DFT results

Task: estimate the r2SCAN+rVV10 result for an isolated slab with 5 metal-atom layers built from bulk P42/nmc Hf$_{0.5}$Zr$_{0.5}$O$_2$ in the (101) orientation (3.6 x 3.6 x 5.2 Å reference cell for hkl, interleaved Hf and Zr planes, top and bottom surfaces each with 4 HF adsorbed per 45 Å² cell) (remark: not checked against measurements; it may have no barrier to the lower form; sensitive to the arrangement of H; only metastable).
Answer: mean Bader charge of the cations in cation layer 1 from the higher-vacuum-level face 2.70 e, mean Bader charge of the cations in cation layer 2 from the higher-vacuum-level face 2.68 e, mean Bader charge of the cations in cation layer 3 from the higher-vacuum-level face 2.68 e, mean Bader charge of the cations in cation layer 4 from the higher-vacuum-level face 2.68 e and mean Bader charge of the cations in cation layer 5 from the higher-vacuum-level face 2.70 e

Task: estimate the r2SCAN+rVV10 result for a free-standing (011) film of 8 cation layers cut from non-polar orthorhombic (Pbcn) HfO2 (indexed on a 4.9 × 5.7 × 5.2 Å cell, bare) (remark: not checked against measurements).
Answer: cation Bader charge averaged over cation layer 1 on both sides (layer 1 = outermost) 2.56 e, cation Bader charge averaged over cation layer 2 on both sides (layer 1 = outermost) 2.63 e, cation Bader charge averaged over cation layer 3 on both sides (layer 1 = outermost) 2.66 e and cation Bader charge averaged over cation layer 4 on both sides (layer 1 = outermost) 2.66 e

Q: What does r2SCAN+rVV10 give for an unsupported (001) nanosheet comprising 6 cationic layers of orthorhombic Pca21-ZrO$_2$ (polar axis [001], 1 NH$_3$ added to each side of the 27 Å² surface cell, positive and negative refer to the as-cut polarization) (remark: not checked against measurements; the film left that phase as it relaxed, and what it became depends on the search)?
A: The average net cation charge from Bader analysis in cation layer 1, counted from the face with positive bound charge is 2.59 e, the average net cation charge from Bader analysis in cation layer 2, counted from the face with positive bound charge is 2.66 e, the average net cation charge from Bader analysis in cation layer 3, counted from the face with positive bound charge is 2.67 e, the average net cation charge from Bader analysis in cation layer 4, counted from the face with positive bound charge is 2.67 e, the average net cation charge from Bader analysis in cation layer 5, counted from the face with positive bound charge is 2.66 e and the average net cation charge from Bader analysis in cation layer 6, counted from the face with positive bound charge is 2.59 e.